DFT results

(100) tetragonal hafnia surface, film 3.6 angstroms in thickness | r2SCAN | valence band maximum below the vacuum level: 6.45 eV
Bi2STe2, sheet | PBEsol | valence band maximum below the vacuum level: 5.43 eV
(11-20) wurtzite cadmium telluride surface, film 9.3 angstroms in thickness | PBEsol+D3(BJ) | valence band maximum below the vacuum level: 5.43 eV [measured: CdTe (F-43m): ionisation energy 5.9 eV (photoemission threshold)]
(110) rock-salt tin(II) telluride surface, film 4.5 angstroms in thickness | MS2 | valence band maximum below the vacuum level: 4.49 eV
zirconium dioxide, thin film exposing the (010) face, t ≈ 8 Å, outermost Zr atoms replaced with Ti | TPSS | valence band maximum below the vacuum level: 5.02 eV
1T-platinum disulfide, atomically thin sheet, 3 ML | HSE06@PBE | valence band maximum below the vacuum level: 5.93 eV
(110) boron nitride surface (space group No. 216), film 7.7 angstroms in thickness | revTPSS | valence band maximum below the vacuum level: 6.58 eV
(0001) InGaO3 surface (space group No. 148), film 9.5 angstroms in thickness | WC | valence band maximum below the vacuum level: 6.31 eV
Bi2O2S (space group I4/mmm), (101) surface, 11.1 Å film | r2SCAN | valence band maximum below the vacuum level: 5.00 eV
In2GaAs3 (space group P3m1), (11-20) surface, 10.7 Å film | r2SCAN | valence band maximum below the vacuum level: 5.12 eV
(100) hafnium germanate surface (space group No. 65), film 9.8 angstroms in thickness | PBEsol | valence band maximum below the vacuum level: 7.72 eV
lithium nitride hydride, thin film exposing the (001) face, t ≈ 10 Å, outermost Li atoms replaced with Ag | r2SCAN | valence band maximum below the vacuum level: 4.77 eV
WSSe (space group R3m), sheet, 3 layers | LDA (remark: doubtful) | valence band maximum below the vacuum level: 4.07 eV
(100) ordered AlP0.6As0.4 surface (space group No. 44), film 5.9 angstroms in thickness | HSEsol | valence band maximum below the vacuum level: 5.96 eV
(010) K2NaAlAs2 surface (space group No. 72), film 22.7 angstroms in thickness | PBE | valence band maximum below the vacuum level: 2.03 eV
(010) ordered In0.5Al0.5N surface (space group No. 8), film 8.3 angstroms in thickness | PBEsol | valence band maximum below the vacuum level: 5.41 eV